| crystal | space group | system | theory | remark | result |
|---|---|---|---|---|---|
| cubic AsB | - | Au-on-B substitution (Au(B)) | DD-RSH-CAM | - | ZPL for capture of a valence-band hole (initial charge state -1) 0.97 eV; reorganization energy for hole capture by the q = -1 defect 0.10 eV; average phonon energy ⟨ħω⟩ for hole trapping at a defect of charge -1 68 meV; lower limit of the Huang-Rhys parameter for hole capture at q = -1 1.5; classical hole capture barrier (q = -1) 1.82 eV; luminescence band maximum for radiative capture of a hole by the defect with charge -1 0.87 eV |
| AlInP2 | No. 115 | C-on-In substitution (C(In)) | hybrid DFT (HSE06) | a charge may not be stable; this method missed its lab check on levels | ZPL for capture of a valence-band hole (initial charge state 0) 1.40 eV; reorganization energy for hole capture by the q = 0 defect 0.95 eV; average phonon energy ⟨ħω⟩ for hole trapping at a defect of charge 0 16 meV; lower limit of the Huang-Rhys parameter for hole capture at q = 0 60.8; classical hole capture barrier (q = 0) 0.05 eV |
| Si | - | Pd on a lattice site (Pd(Si)) | r2SCAN with HSE06 band edges | - | zero-phonon line for electron capture in charge state +1 0.66 eV |
| rutile F2Mg | - | Bi-on-Mg substitution (Bi(Mg)) | DD-RSH-CAM | - | ZPL for capture of a valence-band hole (initial charge state 0) 10.01 eV; reorganization energy for hole capture by the q = 0 defect 1.95 eV; average phonon energy ⟨ħω⟩ for hole trapping at a defect of charge 0 54 meV; lower limit of the Huang-Rhys parameter for hole capture at q = 0 36.2; classical hole capture barrier (q = 0) 8.34 eV; luminescence band maximum for radiative capture of a hole by the defect with charge 0 8.06 eV |
| MgSe2Zn | No. 115 | interstitial Ar atom (Ar(i)), an ordered alloy | r2SCAN+rVV10 with HSE06 band edges | the carriers may be the host's own; a lower state may be missing | zero-phonon line for electron capture in charge state +2 2.18 eV; lattice reorganization energy λ (e⁻ capture, initial q = +2) 1.45 eV; average phonon energy for electron capture in charge state +2 24 meV; lower bound on the electron–phonon coupling strength (Huang–Rhys S) for electron capture at defect charge +2 61.0; classical barrier height E_b for radiationless electron capture at defect charge +2 0.09 eV; PL band width W(300 K) for electron capture by the +2 state 0.67 eV |
| Ga3AlP4 | P-43m | Zr on Al's site, an ordered alloy | r2SCAN with HSE06 band edges | this method missed its lab check on levels | ZPL for capture of a valence-band hole (initial charge state 0) 1.46 eV; reorganization energy for hole capture by the q = 0 defect 0.10 eV; PL band width W(300 K) for hole capture by the 0 state 0.17 eV |
| MgSe8Zn7 | No. 216 | Pt-on-Zn substitution (Pt(Zn)), an ordered alloy, on the 4b site with 4 Se neighbours at a mean 2.47 Å | DD-RSH-CAM | - | ZPL for capture of a valence-band hole (initial charge state -1) 1.97 eV; reorganization energy for hole capture by the q = -1 defect 0.23 eV; average phonon energy ⟨ħω⟩ for hole trapping at a defect of charge -1 24 meV; lower limit of the Huang-Rhys parameter for hole capture at q = -1 9.8; classical hole capture barrier (q = -1) 3.25 eV; luminescence band maximum for radiative capture of a hole by the defect with charge -1 1.74 eV |
| cristobalite-like GeSe2 | No. 122 | Ni-on-Ge substitution (Ni(Ge)) | DD-RSH-CAM | this method missed its lab check on levels | zero-phonon line for electron capture in charge state -1 1.70 eV; lattice reorganization energy λ (e⁻ capture, initial q = -1) 0.54 eV; average phonon energy for electron capture in charge state -1 20 meV; lower bound on the electron–phonon coupling strength (Huang–Rhys S) for electron capture at defect charge -1 26.6; classical barrier height E_b for radiationless electron capture at defect charge -1 0.63 eV; PL band maximum ħω_max for radiative capture of a CBM electron in charge state -1 1.16 eV |
| CdMg3Te4 | No. 215 | W-on-Mg substitution (W(Mg)), an ordered alloy | hybrid DFT (HSE06) | - | ZPL for capture of a valence-band hole (initial charge state 0) 1.56 eV; reorganization energy for hole capture by the q = 0 defect 0.29 eV; average phonon energy ⟨ħω⟩ for hole trapping at a defect of charge 0 21 meV; lower limit of the Huang-Rhys parameter for hole capture at q = 0 13.5; classical hole capture barrier (q = 0) 1.41 eV; luminescence band maximum for radiative capture of a hole by the defect with charge 0 1.27 eV |
| MgO2Zn | No. 26 | Na-on-Mg substitution (Na(Mg)), an ordered alloy | r2SCAN with HSE06 band edges + a polaron self-interaction correction | this method missed its lab check on levels | zero-phonon line for electron capture in charge state 0 2.69 eV; lattice reorganization energy λ (e⁻ capture, initial q = 0) 0.70 eV; average phonon energy for electron capture in charge state 0 56 meV; lower bound on the electron–phonon coupling strength (Huang–Rhys S) for electron capture at defect charge 0 12.5; classical barrier height E_b for radiationless electron capture at defect charge 0 1.41 eV; PL band width W(300 K) for electron capture by the 0 state 0.52 eV |
| CN4Si2 | No. 41 | Be-on-C substitution (Be(C)) | DD-RSH-CAM | - | zero-phonon line for electron capture in charge state 0 4.10 eV; lattice reorganization energy λ (e⁻ capture, initial q = 0) 0.90 eV; average phonon energy for electron capture in charge state 0 80 meV; lower bound on the electron–phonon coupling strength (Huang–Rhys S) for electron capture at defect charge 0 11.2; classical barrier height E_b for radiationless electron capture at defect charge 0 2.84 eV; PL band maximum ħω_max for radiative capture of a CBM electron in charge state 0 3.20 eV |
| CdI2-type HfS2 | - | Re-on-Hf substitution (Re(Hf)) | hybrid DFT (HSE06) | - | ZPL for capture of a valence-band hole (initial charge state -1) 1.56 eV; reorganization energy for hole capture by the q = -1 defect 0.38 eV; average phonon energy ⟨ħω⟩ for hole trapping at a defect of charge -1 27 meV; lower limit of the Huang-Rhys parameter for hole capture at q = -1 14.4; classical hole capture barrier (q = -1) 0.91 eV; luminescence band maximum for radiative capture of a hole by the defect with charge -1 1.18 eV |
| beta-Ga2O3 | - | Co-on-Ga substitution (Co(Ga)), on the 4i site with 6 O neighbours at a mean 2.00 Å | DD-RSH-CAM | this method missed its lab check on levels | ZPL for capture of a valence-band hole (initial charge state -1) 3.57 eV; reorganization energy for hole capture by the q = -1 defect 1.10 eV; average phonon energy ⟨ħω⟩ for hole trapping at a defect of charge -1 74 meV; lower limit of the Huang-Rhys parameter for hole capture at q = -1 14.8; classical hole capture barrier (q = -1) 1.38 eV; luminescence band maximum for radiative capture of a hole by the defect with charge -1 2.47 eV |
| ferroelectric Bi2O9SrTa2 | - | interstitial Pt atom (Pt(i)) | r2SCAN with HSE06 band edges | a lower state may be missing | zero-phonon line for electron capture in charge state +4 2.35 eV; lattice reorganization energy λ (e⁻ capture, initial q = +4) 0.63 eV; PL band width W(300 K) for electron capture by the +4 state 0.54 eV |
| trigonal FOY | - | Nb-on-Y substitution (Nb(Y)) | DD-RSH-CAM | - | ZPL for capture of a valence-band hole (initial charge state +1) 4.88 eV; reorganization energy for hole capture by the q = +1 defect 1.61 eV; average phonon energy ⟨ħω⟩ for hole trapping at a defect of charge +1 71 meV; lower limit of the Huang-Rhys parameter for hole capture at q = +1 22.8; classical hole capture barrier (q = +1) 1.67 eV; luminescence band maximum for radiative capture of a hole by the defect with charge +1 3.27 eV |
| Al3As4In | No. 215 | Ir-on-Al substitution (Ir(Al)), an ordered alloy | hybrid DFT (HSE06) | - | ZPL for capture of a valence-band hole (initial charge state -1) 1.42 eV; reorganization energy for hole capture by the q = -1 defect 0.17 eV; average phonon energy ⟨ħω⟩ for hole trapping at a defect of charge -1 27 meV; lower limit of the Huang-Rhys parameter for hole capture at q = -1 6.4; classical hole capture barrier (q = -1) 2.25 eV; luminescence band maximum for radiative capture of a hole by the defect with charge -1 1.25 eV |
| Al3InP4 | No. 215 | Zr-on-Al substitution (Zr(Al)), an ordered alloy | hybrid DFT (HSE06) | this method missed its lab check on levels | ZPL for capture of a valence-band hole (initial charge state 0) 1.63 eV; reorganization energy for hole capture by the q = 0 defect 0.15 eV; average phonon energy ⟨ħω⟩ for hole trapping at a defect of charge 0 43 meV; lower limit of the Huang-Rhys parameter for hole capture at q = 0 3.4; classical hole capture barrier (q = 0) 3.76 eV; luminescence band maximum for radiative capture of a hole by the defect with charge 0 1.48 eV |
| zinc-blende BN | - | K-on-B substitution (K(B)) | hybrid DFT (HSE06) | not converged with the cell's size | zero-phonon line for electron capture in charge state -1 2.65 eV; lattice reorganization energy λ (e⁻ capture, initial q = -1) 0.87 eV; average phonon energy for electron capture in charge state -1 99 meV; lower bound on the electron–phonon coupling strength (Huang–Rhys S) for electron capture at defect charge -1 8.8; classical barrier height E_b for radiationless electron capture at defect charge -1 0.91 eV; PL band maximum ħω_max for radiative capture of a CBM electron in charge state -1 1.78 eV |
| O6Pb2TiZr | No. 160 | vanadium-on-Ti substitution | DD-RSH-CAM | this method missed its lab check on levels | zero-phonon line for electron capture in charge state 0 2.45 eV; lattice reorganization energy λ (e⁻ capture, initial q = 0) 1.51 eV; average phonon energy for electron capture in charge state 0 85 meV; classical barrier height E_b for radiationless electron capture at defect charge 0 0.15 eV; PL band maximum ħω_max for radiative capture of a CBM electron in charge state 0 0.94 eV; PL band width W(300 K) for electron capture by the 0 state 0.88 eV |
| Al4AsSb3 | No. 215 | interstitial Ta atom (Ta(i)), an ordered alloy | r2SCAN+rVV10 with HSE06 band edges | a lower state may be missing | ZPL for capture of a valence-band hole (initial charge state +1) 0.83 eV; reorganization energy for hole capture by the q = +1 defect 0.10 eV; PL band width W(300 K) for hole capture by the +1 state 0.17 eV |
| ferroelectric LiTaO3 | R3c | interstitial Pd | hybrid DFT (HSE06) | a lower state may be missing; a charge may not be stable; the guest may have taken a host atom's site; this method missed its lab check on levels | zero-phonon line for electron capture in charge state +3 3.11 eV; lattice reorganization energy λ (e⁻ capture, initial q = +3) 1.51 eV; average phonon energy for electron capture in charge state +3 70 meV; lower bound on the electron–phonon coupling strength (Huang–Rhys S) for electron capture at defect charge +3 21.5; classical barrier height E_b for radiationless electron capture at defect charge +3 0.43 eV; PL band maximum ħω_max for radiative capture of a CBM electron in charge state +3 1.60 eV |
| Ge4SSe3 | No. 2 | Sn-on-S substitution (Sn(S)), an ordered alloy | hybrid DFT (HSE06) | a lower state may be missing; a charge may not be stable | ZPL for capture of a valence-band hole (initial charge state -1) 0.80 eV; reorganization energy for hole capture by the q = -1 defect 0.20 eV; average phonon energy ⟨ħω⟩ for hole trapping at a defect of charge -1 17 meV; lower limit of the Huang-Rhys parameter for hole capture at q = -1 12.1; classical hole capture barrier (q = -1) 0.43 eV; luminescence band maximum for radiative capture of a hole by the defect with charge -1 0.59 eV |
| rhombohedral BaO3Ti | - | interstitial Mo atom (Mo(i)) | DD-RSH-CAM | a lower state may be missing; a charge may not be stable; the guest may have taken a host atom's site; this method missed its lab check on levels | ZPL for capture of a valence-band hole (initial charge state +4) 2.69 eV; reorganization energy for hole capture by the q = +4 defect 1.32 eV; average phonon energy ⟨ħω⟩ for hole trapping at a defect of charge +4 57 meV; lower limit of the Huang-Rhys parameter for hole capture at q = +4 23.2; classical hole capture barrier (q = +4) 0.36 eV; luminescence band maximum for radiative capture of a hole by the defect with charge +4 1.37 eV |
| zinc-blende CdS | - | interstitial Pt atom (Pt(i)) | r2SCAN with HSE06 band edges | a lower state may be missing | zero-phonon line for electron capture in charge state +1 1.21 eV; lattice reorganization energy λ (e⁻ capture, initial q = +1) 0.35 eV; average phonon energy for electron capture in charge state +1 31 meV; lower bound on the electron–phonon coupling strength (Huang–Rhys S) for electron capture at defect charge +1 11.4; classical barrier height E_b for radiationless electron capture at defect charge +1 0.53 eV; PL band width W(300 K) for electron capture by the +1 state 0.33 eV |
| Al3GaP4 | No. 215 | Ta-on-Al substitution (Ta(Al)), an ordered alloy | DD-RSH-CAM | - | ZPL for capture of a valence-band hole (initial charge state 0) 1.30 eV; reorganization energy for hole capture by the q = 0 defect 0.14 eV; average phonon energy ⟨ħω⟩ for hole trapping at a defect of charge 0 44 meV; lower limit of the Huang-Rhys parameter for hole capture at q = 0 3.3; classical hole capture barrier (q = 0) 2.32 eV; luminescence band maximum for radiative capture of a hole by the defect with charge 0 1.16 eV |
| Al7BN8 | No. 8 | Au-on-B substitution (Au(B)), an ordered alloy | DD-RSH-CAM | - | zero-phonon line for electron capture in charge state -1 3.12 eV; lattice reorganization energy λ (e⁻ capture, initial q = -1) 0.71 eV; average phonon energy for electron capture in charge state -1 76 meV; lower bound on the electron–phonon coupling strength (Huang–Rhys S) for electron capture at defect charge -1 9.4; classical barrier height E_b for radiationless electron capture at defect charge -1 2.05 eV; PL band maximum ħω_max for radiative capture of a CBM electron in charge state -1 2.41 eV |